Calculated properties

Calculations on a Zn atom (bonded to 4 O; to 5 O without the defect; 2.42 Å from the defect) at interstitial H (charge -1; as a hydroxyl; nearest metals Zn at 2.4 Å, Zn at 2.4 Å, Zn at 2.5 Å, Ga at 2.8 Å and In at 3.0 Å) in amorphous 1:1:2 indium-gallium-zinc oxide with LAK on r2SCAN geometries (remark: such values missed their lab check; a learned potential made the glass; it may ionize in a larger cell; metals trap two of the electrons, and in HSE06 such forms are almost never as stable as charge +1) yield a ⁶⁷Zn NMR quadrupolar coupling parameter C_Q of 20.5 MHz.

With transition-state theory with Eckart tunneling on ωB97M-V//ωB97X-D3(BJ), we obtain for the gas-phase ligand exchange NiCp2 + AlCl3 → NiCpCl + AlCpCl2 (remark: not checked against measurements; in ωB97M-V at 300 °C it's limited by the products' separation, so only an upper bound; overstated, as the saddle lies below the reactants) a log10 per-collision reaction probability (HPL, 100 °C) of -6.8, a log10 per-collision reaction probability (HPL, 200 °C) of -5.1, a log10 per-collision reaction probability (HPL, 300 °C) of -4.0 and a log10 per-collision reaction probability (HPL, 400 °C) of -3.6.

With PBEsol, we obtain for H_O in the TiN(001)–m-ZrO2(010)–TiN(001) capacitor stack with 5.5 surplus O per nm² (2.0 Å from the electrode's outer plane at interface 1, at a site bonded to 1 Ti + 2 Zr, 9.2×10¹³ per cm²) (remark: one site in one model; the defect moves or rebonds away from this site; includes another atom's leaving its site) an electrons donated by the defect to the electrode (Bader) of 1.44 and a hydrogen Bader charge of 0.62 e.

With HSE06-D3(BJ)//r2SCAN+rVV10, we obtain for the reaction O-H* + BCl3 → O-BCl2* + HCl on SiOCH, modeled as methylated amorphous SiO2 with 2.8 Si-CH3 and 1.4 OH per nm² (1.45 nm² cell) (remark: r2SCAN+rVV10 missed its lab check on barriers; one patch of a glass that a learned potential made; the slab may have a lower form) an activation energy Ea referenced to the adsorbed state of 0.64 eV and a transition-state energy relative to the separated reactants of 0.12 eV.

Calculations on an O atom (of a hydroxyl; neighbours Zn at 1.92 Å (which has 3 O), Zn at 2.04 Å (5 O); H at 0.990 Å; 0.99 Å from the defect) at an O vacancy holding two H (charge +2; as one H on metal and a hydroxyl; the missing O was bonded to 1 In, 1 Ga and 2 Zn; nearest metals Ga at 1.9 Å, Zn at 2.0 Å, Zn at 2.2 Å, In at 3.1 Å and Ga at 3.5 Å) in amorphous 1:3:6 indium-gallium-zinc oxide with HSE06 ΔSCF on r2SCAN geometries (remark: a learned potential made the glass; without the cell's charged background, about 0.2 eV higher per unit of positive charge) yield an O 1s XPS binding energy shift vs. the mean over O atoms in the defect-free film of 1.00 eV.

With HSE06 (partly with r2SCAN force constants) + T-matrix and Boltzmann transport, we obtain for vanadium substituting for carbon in 4H-SiC in P63mc (4H polytype, quasi-cubic (k) C site, neutral, 3 unpaired electrons, V relaxed off the site, like an interstitial beside a vacancy, 1e20 defects/cm³) (remark: the same calculation in r2SCAN missed its lab check; leaves out scattering by the defect's spin or reorientation; from a small supercell, whose images affect the defect strongly) a mean rate of pure mass-difference scattering of phonons by defects at 2 THz of 0.15 ns⁻¹, a mean rate of pure mass-difference scattering of phonons by defects at 3 THz of 0.87 ns⁻¹, a mean rate of pure mass-difference scattering of phonons by defects at 4 THz of 3.5 ns⁻¹, a mean rate of pure mass-difference scattering of phonons by defects at 6 THz of 41 ns⁻¹, a mean rate of pure mass-difference scattering of phonons by defects at 8 THz of 110 ns⁻¹ and a mean rate of pure mass-difference scattering of phonons by defects at 12 THz of 44 ns⁻¹.

Calculations on MoF6 adsorbed on Mo(110) precovered with 5.3 NH per nm² (1.12 nm² cell) with rev-vdW-DF2 (remark: the layer rearranges into a higher form than its reference, and a lower one may exist) yield a net Bader charge of the adsorbate of -1.42 e, a change in work function due to adsorption of 1.60 eV and a largest harmonic frequency of the adsorbed species of 641 cm⁻¹.

Calculations on an In atom (with a share of the trapped electrons; neighbours O at 2.21, 2.21, 2.24 and 2.29 Å; nearest metal In at 3.14 Å; 1.76 Å from the defect) at an O vacancy (charge 0; the missing O was bonded to 3 In; nearest metals In at 1.8 Å, In at 1.9 Å, In at 2.3 Å, Ga at 3.2 Å and Zn at 3.6 Å) in low-density non-crystalline InGaZnO4 (mass density 4.75 g/cm³) with r2SCAN (remark: a learned potential made the glass) yield an excess s-electron population in the atomic sphere over that of the same atom in the absence of the defect of 0.11.

Calculations on the reaction Ti(CH3NCH2)* → Ti* + CH3NCH2* on Al-terminated γ-TiAl(110) with rev-vdW-DF2 (remark: the surface itself rearranges; a much lower path may exist) yield a r(Ti···N) of the scissile bond in the transition structure of 2.95 Å, an abs(ν_imag) at the TS, rigid slab of 119 cm⁻¹ and an E_ZPE(TS) − E_ZPE(IS) of -0.03 eV.

With LAK ΔSCF on r2SCAN geometries, we obtain for an O atom (bonded to 2 Hf at 1.98 to 2.00 Å and 1 La at 2.21 Å; bonded to the added La; 2.4 Å into the monoclinic HfO2(010) from the electrode's outer plane) at La on Ti's site (0.5 Å outside the electrode's outer plane) in a stack of MIM structure with a monoclinic HfO2(010) dielectric, TiN(001) electrodes and 3.7 × 10¹⁴ cm⁻² of excess O (remark: atoms' shifts narrowly missed their lab check; one small model of the interface; the shift's zero is unsure by a few tenths of an eV) an oxygen 1s core-electron binding energy relative to its average between 3 and 5.5 Å from the metal in defect-free monoclinic HfO2(010) of -0.46 eV.

With PBEsol ΔSCF on r2SCAN+rVV10 geometries, we obtain for an F atom (bonded to Al and Ru of the surface; one of 2 alike) of reacted CF3 (split into CF (on Ru) and 2 × F (on Al and Ru)) on clean RuAl(110) surface (coverage 1.00 per nm²) (remark: not checked against measurements; other products may be lower) a F 1s binding energy plus the adsorbate-free surface's work function minus the 1s binding energy of F bonded to H in gaseous HF of -5.18 eV.

Calculations on Si-terminated C54 TiSi2(010) with 8.0 O atoms per nm², deposited at random and annealed (mean of 2 samples, cut with its top layer 0.72 Å above the next (Ti) layer, 163 Å² surface cell, with a the shortest axis and c the longest) with LAK + Boltzmann transport (remark: the same calculation in r2SCAN missed its lab check on pure metals; the bare face reconstructs in this cell) yield a diffuse scattering fraction 1 - p (0 for specular scattering) of 0.780, an excess resistivity × film thickness per surface, thick-film limit, mean over current directions of 15.10 μΩ cm nm, a surface-scattering contribution to the resistivity–thickness product per surface, thick-film limit, current along [100] of 14.24 μΩ cm nm and a surface-scattering contribution to the resistivity–thickness product per surface, thick-film limit, current along [001] of 16.00 μΩ cm nm.

Calculations on PtO(acac)* → Pt(acac)* + O* on the Pt(111) surface (acac: acetylacetonate) with rev-vdW-DF2 yield a r(Pt···O) of the scissile bond in the transition structure of 2.38 Å, an abs(ν_imag) at the TS, rigid slab of 242 cm⁻¹, a transition-state net Bader charge of the adsorbate of -0.40 e and an E_ZPE(TS) − E_ZPE(IS) of -0.01 eV.

Calculations on fluorine substituting for nitrogen in zinc-blende BN (charge +2, no free-carrier scattering, 1e20 defects/cm³) with HSE06 (partly with r2SCAN force constants) + T-matrix and Boltzmann transport (remark: the same calculation in r2SCAN missed its lab check on dopants that give free carriers; the defect's scattering is probably a little low) yield a lattice contribution to the thermal conductivity at 200 K of 717 W m-1 K-1, a lattice contribution to the thermal conductivity at 400 K of 382 W m-1 K-1 and a lattice contribution to the thermal conductivity at 600 K of 308 W m-1 K-1.

With r2SCAN+SOC, we obtain for LiIrGa2 in Fm-3m (remark: not checked against measurements) a product of bulk resistivity and electron mean free path, ρ₀λ, for constant mean free path of 8.69 ×10⁻¹⁶ Ω m².

With LDA on r2SCAN+rVV10 geometries, we obtain for a free-standing (100) film of 6 cation layers cut from non-polar orthorhombic (Pbcn) HfO2 (indexed on a 4.9 × 5.7 × 5.2 Å cell, with 1 H2O taken up on each face per 30 Å² cell) (remark: not checked against measurements) a relative energy (references: bulk monoclinic P21/c and free H2O, 0 K) of 445.2 meV per cation and a polymorph energy of the bulk from which the slab was cut, measured from the monoclinic (P21/c) bulk of 184.9 meV per cation.

Calculations on the Mo adatom on pseudomorphic 2 ML Rh/Ru(0001) with r2SCAN+rVV10 (remark: not checked against measurements; the slab's magnetism may be an artefact; the added element's arrangement is assumed) yield an adatom migration barrier for hopping in the most favourable direction of 0.505 eV.

Calculations on a free-standing 1.09 nm thick (110) film of Ir in Fm-3m (8 atomic layers, with 9.5 N atoms/nm² adsorbed in an ordered layer on the top face, 300 K, current along [001]) with r2SCAN (remark: not checked against measurements; the adsorbed layer is unstable against desorbing as molecules) yield a ballistic conductance normalised to width of 14.2 G₀/nm, a ballistic conductance normalised to cross-sectional area of 1.01 ×10¹⁵ S/m², a Sharvin conductance per unit area relative to the bulk value of 0.498 and a CRTA conductivity divided by the bulk value at identical τ of 0.210.

With r2SCAN+rVV10, we obtain for tetragonal (P42/nmc) HfO2 with Al on 12.5% of the cation sites, Si on 6.25% of the cation sites and compensating vacancies on 3.12% of the O sites (stress-free, one quasi-random Hf26Al4Si2O62 cell) (remark: the tetragonal cell is distorted, and is tetragonal only on average) a density of 9.290 g/cm³ and an effective frequency of the polar lattice vibrations of 267 cm⁻¹.

Calculations on the gas-phase reaction Hf(nPr)4 → HfH(nPr)3 + propene with r2SCAN-D4//PBE0-D3(BJ) (remark: not checked against measurements; the saddle lies below the separated products) yield an enthalpy of activation, ΔH‡, at T = 298 K for one step of 107.7 kJ/mol.

With r2SCAN, we obtain for polar orthorhombic Hf0.5Zr0.5O2 (space group Pca2_1) with 6.25% of the cations replaced by Al and 6.25% by Ta (stress-free, one quasi-random Hf14Zr14Al2Ta2O64 cell, uniform polarization reversal with the polar and spacer layers swapping roles) (remark: the same calculation in r2SCAN+rVV10 missed its lab check; another path to the same state is lower; real films switch at far lower fields) an ideal coercive field from the steepest point of the switching energy profile, forward of 9.3 MV/cm and a backward-switching intrinsic Ec, from the steepest gradient of the energy–polarization path of 10.1 MV/cm.

With r2SCAN+SOC + Boltzmann transport with a constant mean free path, we obtain for BaNiSn3 in I4mm (r2SCAN structure) (remark: the same calculation in r2SCAN missed its lab check) a weak-field ordinary Hall coefficient at 295 K with the magnetic field along the a axis of 0.814 ×10⁻¹⁰ m³/C, an ordinary weak-field Hall coefficient at 295 K with the field along the c axis (negative for electron-like carriers) of 2.33 ×10⁻¹⁰ m³/C and a low-field ordinary Hall constant at 295 K, averaged over field directions (positive if hole-like) of 1.32 ×10⁻¹⁰ m³/C.

With LDA on r2SCAN geometries, we obtain for the I1 stacking fault on (0001) in InN in P63mc an electron potential-energy step across the fault, towards the cation face of -0.087 eV.

With DD-PBE0, we obtain for V_O in a-Ga-Zn-O (Ga:Zn = 2:1) (mean over samples) (remark: a learned potential made the glass; not checked against measurements) a depth of the thermodynamic transition level ε(+2/0) below the CBM, using the most stable site for each charge of 0.81 eV.

Calculations on the gas-phase reaction Ge(NMe2)3(OiPr) → Ge(NMe2)3 + OiPr with a collision-limit estimate on ωB97M-V//PBE0-D3(BJ) (remark: not checked against measurements) yield a log10(k∞,max/s⁻¹) at 200 °C of -22.2, a log10(k∞,max/s⁻¹) at 300 °C of -14.8 and a log10(k∞,max/s⁻¹) at 400 °C of -9.6.

Calculations on the reaction O-[C4H12NSi]* + Hf(NMe2)4 → O-Hf(NMe2)3* + [C4H12NSi]NMe2 (Hf(NMe2)4 = tetrakis(dimethylamido)hafnium) at a full inhibitor layer of bis(dimethylamino)dimethylsilane (bound by SiMe2(NMe2)2 + H* → SiC4H12N* + C2H7N; 1.8 per nm²) on a-Al2O3 with a surface OH coverage of 7.2 per nm² (1.11 nm² cell) with HSE06-D3(BJ)//r2SCAN+rVV10 (remark: not checked against measurements; from a constrained structure, not a true saddle; one patch of a glass that a learned potential made; the slab has a lower form) yield a transition-state energy relative to the separated reactants of 1.58 eV and an activation energy Ea referenced to the adsorbed state of 2.26 eV.

Calculations on diffusion of Al along the Σ11 (113)[1-10] symmetric tilt GB in fcc Cu with RPBE (remark: the same calculation in r2SCAN missed its lab check) yield an energy penalty for substitutional occupancy by Al relative to its most stable state there of 0.00 eV, an E(Al_Cu + V_Cu pair) − E(most stable Al state there) of 0.83 eV and a ΔE of the Al interstitial or interstitialcy vs. the most stable Al configuration there of 1.78 eV.

Calculations on a hydroxyl's H at interstitial H (charge +1) in a-In-Ga-O (cation ratio In:Ga = 2:1) with LAK on r2SCAN geometries (remark: such values missed their lab check, which had only other elements; a learned potential made the glass; some sites include a lasting rearrangement of the glass) yield a mean magnitude of the ²H quadrupolar coupling constant C_Q over 8 sites of 0.212 MHz, a ²H quadrupole coupling e²qQ/h (C_Q), smallest magnitude among 8 sites of 0.152 MHz, a highest absolute value of C_Q(²H) across 8 sites of 0.274 MHz, a variability (1 SD) in the magnitude of the ²H QCC (C_Q) across 8 sites of 0.046 MHz, a size of the quadrupole coupling C_Q of ²H (mean over the 3 sites where its O is bonded to 3 In) of 0.213 MHz and a mean magnitude of the ²H quadrupolar coupling constant C_Q over the 3 sites whose O is bonded to 1 In and 2 Ga of 0.210 MHz.

Calculations on a substitutional germanium impurity paired with nitrogen at an interstitial site in Si (charge -1) with r2SCAN (remark: such values missed their lab check; one k-point can split like atoms by about 0.3 eV; the frozen core may make Si's shifts 10 to 20% too large) yield a Si 2p binding energy shift relative to defect-free bulk in the initial-state approximation (single atom 1.1 Å from the defect centre) of -0.82 eV, a Si 2p binding energy shift relative to defect-free bulk in the initial-state approximation (single atom 2.7 Å from the defect centre) of -0.86 eV, a Si 2p binding energy shift relative to defect-free bulk in the initial-state approximation (single atom 2.9 Å from the defect centre) of -0.61 eV, an initial-state Si 2p core-level binding-energy shift relative to the perfect crystal (single atom 3.1 Å from the defect center, lower value of the 2 inequivalent sites at that distance) of -0.58 eV, an initial-state Si 2p core-level binding energy shift relative to the pristine crystal for an atom 3.1 Å from the defect center (higher value of 2 inequivalent site types at that distance) of -0.17 eV and a Si 2p binding energy shift relative to defect-free bulk in the initial-state approximation (single atom 3.3 Å from the defect centre) of -0.17 eV.

Calculations on the Mo/o-Hf0.5Zr0.5O2/Mo stack in short circuit ((001)-oriented Pca2_1 film, (110)-oriented metal) (8 cation planes thick, ordered alloy, bcc Mo strained to fit the film, abrupt single-domain model, polarization counted from cubic fluorite, with Ti in place of all the outermost cations at its top interface, polarized toward the top interface) with r2SCAN+rVV10 (remark: not checked against measurements) yield an out-of-plane polarisation at the film centre normalised to the bulk value of 108 %.

With B2GP-PLYP-D3(BJ)//ωB97X-D3(BJ), we obtain for dissociative electron attachment to gas-phase GeCl4(NH3) giving GeCl3(NH3)⁻ (a weakly bound complex of fragments) + Cl (remark: not checked against measurements) a thermodynamic threshold (T = 0 K) of -0.18 eV.

Calculations on the hydrolysis of SiF3-OSi(NH2)3 (a SiON cluster model) at the Si-O bond by liquid water (3 further explicit waters, in pure water, associative path) with r2SCAN-D4/SMD//B3LYP-D4 (remark: this method missed its lab check; the change with temperature is unreliable; a lower path may exist) yield a log10 k (Eyring, per bond, k in s⁻¹, 80 °C, pure water) of 5.1 and a log10 k (Eyring, per bond, k in s⁻¹, 160 °C, pure water) of 6.6.